Calculated properties

r2SCAN gives hexagonal YZnGa in P6$_3$/mmc a spectral position of the reflectivity minimum of 440 nm and a dip reflectivity R$_{dip}$ of 38 %.